Crystal	Space group	Functional	Average imaginary part of the interband relative permittivity (800–2500 nm)
orthorhombic TiRh3Zn2	Cmmm	DFT (r2SCAN)	34
Ni3Cu4Zn2	C2/m	DFT (r2SCAN)	25
orthorhombic AuZrTe2	Amm2	r²SCAN+rVV10	14
Ba2Au3GaSb4	P-4m2	r²SCAN+rVV10	17
hexagonal HfNbSnC	P6_3mc	DFT (r2SCAN)	30
orthorhombic La3Rh2Cu2Ge4	Immm	DFT (r2SCAN)	26
YNi2As2	I4/mmm	DFT (r2SCAN)	34
rhombohedral CaZrAs2	R3m	DFT (r2SCAN)	15